1. surface with H<sub>2</sub>N–Si(NH)–Si–H dimers under −1% strain: VASP (PBE, half hole) N 1s shift 0.25 eV, Si 2p shift of the left atom 0.89 eV, Si 2p shift of the right atom 0.14 eV
2. surface with H–Si(NH)–O–Si–CN dimers at an applied strain of +0.5%: VASP (PBE, initial state) N 1s shift -0.31 eV, Si 2p shift of the left atom 0.11 eV
3. +1% strained surface of NC–Si(O)–NH–Si–Cl dimers: VASP (PBE, half hole) N 1s shift -0.94 eV, Si 2p shift of the left atom 1.51 eV, Si 2p shift of the right atom 1.32 eV
4. oxygen-bridged dimer H<sub>2</sub>N–Si(O)–O–Si–OH at a strain of +1%: Quantum ESPRESSO (PBE, equivalent core) N 1s shift 0.45 eV, Si 2p shift of the left atom 2.08 eV
5. H–Si(NH)–O–Si(O)–OCH<sub>3</sub> surface dimer: VASP (PBE, initial state) N 1s shift -0.79 eV, Si 2p shift of the right atom 0.90 eV
6. HS–Si–NH–Si–Cl dimer under +0.5% strain: r²SCAN ΔSCF with a full core hole N 1s shift -1.02 eV, Si 2p shift of the right atom 1.34 eV
7. Cl–Si–CH<sub>2</sub>–Si–NH<sub>2</sub> surface dimer under −1% strain: VASP (PBE, half hole) N 1s shift -0.77 eV
8. surface with H<sub>2</sub>N–Si(CH<sub>2</sub>)–Si–Cl dimers under +1.5% strain: Quantum ESPRESSO (PBE, equivalent core) N 1s shift -0.18 eV
9. HO–Si(μ-CH<sub>2</sub>)Si–NH<sub>2</sub> dimer: Quantum ESPRESSO (PBE, equivalent core) N 1s shift 0.48 eV, Si 2p shift of the right atom 1.06 eV
10. HO–Si–O–Si–CN dimers at −1% strain: VASP (PBE, half hole) N 1s shift -0.79 eV, Si 2p shift of the left atom 1.44 eV
11. NC–Si–O–Si–F dimers at +1.5% strain: VASP (PBE, half hole) N 1s shift -1.15 eV, Si 2p shift of the right atom 1.74 eV
12. surface with NC–Si(NH)–Si–H dimers under +1.5% strain: Quantum ESPRESSO (PBE, equivalent core) N 1s shift -1.49 eV, Si 2p shift of the left atom 0.71 eV, Si 2p shift of the right atom -0.05 eV
13. H<sub>3</sub>CO–Si(O)–NH–Si–NH<sub>2</sub> dimer under +1% strain: VASP (PBE, initial state) N 1s shift -0.44 eV, Si 2p shift of the left atom 0.73 eV
14. F–Si–CH<sub>2</sub>–Si(NH)(O)–H dimer under a strain of −1%: VASP (PBE, half hole) N 1s shift -0.84 eV, Si 2p shift of the right atom 2.22 eV
15. H<sub>2</sub>N–Si(NH)–CH<sub>2</sub>–Si–OH dimer under +0.5% strain: VASP (PBE, half hole) N 1s shift 0.57 eV, Si 2p shift of the right atom 1.09 eV
16. Si–O–Si(NH) dimer terminated by H<sub>3</sub>C– on the left and –F on the right: Quantum ESPRESSO (PBE, equivalent core) N 1s shift -0.92 eV, Si 2p shift of the right atom 2.22 eV
17. H<sub>3</sub>C–Si–NH–Si–OCH<sub>3</sub> surface dimer under +1.5% strain: r²SCAN ΔSCF with a full core hole N 1s shift -0.86 eV, Si 2p shift of the right atom 1.30 eV
18. F–Si–CH<sub>2</sub>–Si(NH)–F dimer under −1% strain: VASP (PBE, half hole) N 1s shift -0.89 eV, Si 2p shift of the left atom 1.41 eV
19. surface with H–Si(NH)–O–Si–OH dimers at an applied strain of +2%: Quantum ESPRESSO (PBE, equivalent core) N 1s shift -1.14 eV, Si 2p shift of the right atom 1.81 eV
20. H2N–Si(NH)–O–Si–CH3 dimers: VASP (PBE, initial state) N 1s shift 0.27 eV, Si 2p shift of the right atom 0.54 eV
21. −1%-strained surface terminated by NC–Si–NH–Si(O)–PH<sub>2</sub> dimers: Quantum ESPRESSO (PBE, equivalent core) N 1s shift -1.07 eV, Si 2p shift of the left atom 1.36 eV
22. bridged dimer structure H<sub>3</sub>C–Si(O)–O–Si(NH)–OH: Quantum ESPRESSO (PBE, equivalent core) N 1s shift -1.22 eV, Si 2p shift of the right atom 1.87 eV
23. H2N–Si–O–Si–CH3 dimers: VASP (PBE, half hole) N 1s shift 0.09 eV, Si 2p shift of the left atom 1.46 eV
24. F–Si–NH–Si–NH<sub>2</sub> surface dimer under −1% strain: r²SCAN ΔSCF with a full core hole N 1s shift -0.39 eV